| formula | symmetry | system | method | remark | result |
|---|---|---|---|---|---|
| clean Si(001)-2×1, strained by −1.5% in its plane | - | reaction Ga (adatom) + Si (top layer) → Ga (top layer) + Si (adatom) (incorporation of an adatom), 2.29 nm² cell | r²SCAN+rVV10 | - | avg. Ga-substrate bond distance (adatom) 2.59 Å; mean Ga-host bond distance (Ga in the surface layer) 2.37 Å |
| amorphous indium gallium zinc oxide with an atomic ratio of In:Ga:Zn = 4:2:3 | - | O atom (neighbours Zn at 2.05 Å (which has 4 O), In at 2.14 Å (5 O), In at 2.17 Å (6 O), In at 2.27 Å (5 O); 2.54 Å from the defect) at an O vacancy (charge 0; the missing O was bonded to 3 In and 1 Zn; nearest metals In at 1.7 Å, In at 2.1 Å, Zn at 2.4 Å, In at 2.7 Å and Zn at 3.1 Å) | HSE06 ΔSCF on r²SCAN geometries | not checked against measurements; a learned potential made the glass; it may ionize in a larger cell | ΔE<sub>B</sub>(O 1s) with respect to the pristine-film O average -0.44 eV |
| wurtzite gallium nitride | P6<sub>3</sub>mc | Cu interstitial, +1 charge state, 1 × 10²⁰ defects per cm³, excluding phonon scattering by free carriers | PBEsol (partly with r²SCAN force constants) + T-matrix and Boltzmann transport | the same calculation in r2SCAN missed its lab check on dopants that give free carriers; the defect's scattering is probably a little low | phonon thermal conductivity normal to the c-axis at 300 K 105 W/mK; lattice thermal conductivity along the c axis at 300 K 101 W/mK |
| Mo (110), bare | - | reaction MoCl5 → MoCl4* + Cl* at a full inhibitor layer of acetone (bound by acetone → C3H5O* + ½ H2; 4.6 per nm²), less one molecule per cell,, 1.54 nm² supercell | r²SCAN+rVV10 | not checked against measurements; other bonds change too; the inhibitors move aside, over an unknown barrier | energy of the adsorbed products relative to the separated reactants -4.22 eV |
| •N≡Si2Ga center near the Si<sub>3</sub>N<sub>4</sub> interface with polar GaN surfaces | - | 1.1 Å into the amorphous Si3N4 from interface 1, the Ga face, (0001), of GaN against Si3N4, total charge 0, reaction: N• + H2 → N-H + H | r²SCAN | one path at one site in one model; the released atom ends up bonded, not free; not checked against measurements | E<sub>a</sub> (forward) 0.19 eV |
| gas-phase dissociative electron attachment e⁻ + Sn(tBu)(NMe2)2 → Sn(NMe2)2⁻ + tBu | - | - | ωB97M-V//ωB97X-D3(BJ) | not checked against measurements | 0 K thermochemical threshold energy 0.12 eV |
| ZnO (P63mc) with Ge on 6.25% of the Zn sites (2.6×10²¹ cm⁻³) | - | periodic array of neutral dopants, at the undoped r2SCAN lattice, no spin-orbit coupling | HSE06 on r²SCAN geometries | not checked against measurements; one dopant per cell can't show mixed charge states | number of itinerant carriers in the host bands per dopant 0.00 |
| germanium-I | - | Ge-vacancy-assisted migration of Ge-site Se, path: the lowest for long-range travel, charge -2 | GGA-PBEsol | the same calculation in r2SCAN missed its lab check | lowest eigenvalue of the saddle-point elastic dipole tensor relative to the orientation-averaged ground state (positive for lattice expansion) -4.6 eV; ΔP<sub>2</sub> (ΔP<sub>1</sub> ≤ ΔP<sub>2</sub> ≤ ΔP<sub>3</sub>), principal values of the saddle-point elastic dipole minus the orientation-averaged ground-state dipole, positive = expansive -0.4 eV; largest eigenvalue of ΔP<sub>ij</sub> = P<sub>ij</sub>(saddle) − ⟨P<sub>ij</sub>(ground state)⟩ averaged over orientations (positive for lattice expansion) 1.7 eV |
| bare Ru(0001) | - | reaction HfCp(OMe)3 → Hf(C5H5)(OMe)2* + OMe* (HfCp(OMe)3 = (cyclopentadienyl)trimethoxohafnium) at a full inhibitor layer of (dimethylamino)trimethylsilane (bound by SiMe3(NMe2) → SiC5H14N* + ½ H2; 1.9 per nm²), 1.57 nm² cell | r²SCAN+rVV10 | not checked against measurements; the inhibitors move aside, over an unknown barrier | energy of the adsorbed products relative to the separated reactants -0.63 eV |
| bare a-InGaZnO<sub>4</sub> | - | surface Zn atom (bonded to H and 3 O; 0.9 Å below the adsorbate-free surface's top heavy atom) beside intact adsorbed SiHCl3, surface coverage 0.86 nm⁻² | PBEsol ΔSCF on r²SCAN+rVV10 geometries | its lab check passed, but had no case like this; one small patch, and a learned potential made the glass; partly dissociated, with a bond stretched by over 18%; at best metastable, as a reacted form is lower | zinc 2p3/2 core-electron binding energy shift (ΔCEBE) from the same level in the substrate 1.29 eV |
| monoclinic zirconia | P2<sub>1</sub>/c | N incorporated on the O sublattice, charge +2, spin 1/2, on the O site with 3 Zr at a mean 2.09 Å, about C1 symmetry, nucleus: O with 4 Zr at 2.14 to 2.29 Å, 2.62 Å from the atom with the most spin | PBEsol on HSE06 geometries | - | ¹⁷O isotropic hyperfine coupling constant -2.29 MHz; ¹⁷O axial hyperfine parameter b with A∥ = a + 2b -2.28 MHz; ¹⁷O quadrupolar coupling constant C<sub>Q</sub> -0.80 MHz; site spin magnetisation (Voronoi-cell integration) 0.013 electrons |
| (2×1)-reconstructed Si(100) surface with one NH<sub>2</sub>/H pair on every dimer and all NH<sub>2</sub> on the same side of the row | - | etch step (*Si)2(*SiH)Si(NH2) + HF(g) + H2O(g) → (*Si)2SiF(NH2) + *SiH2 + H2O(g) (HF breaking the Si-Si dimer bond, with H2O as the proton's relay), 1.18 nm² surface cell | transition-state theory on rev-vdW-DF2//r²SCAN+rVV10 | r2SCAN+rVV10 missed its lab check on barriers | base-10 logarithm of the first-order rate constant in s⁻¹ for reaction of the adsorbed reactant at 25 °C -17.7; base-10 logarithm of the first-order rate constant in s⁻¹ for reaction of the adsorbed reactant at 250 °C -4.8; base-10 logarithm of the first-order rate constant in s⁻¹ for reaction of the adsorbed reactant at 600 °C 2.0 |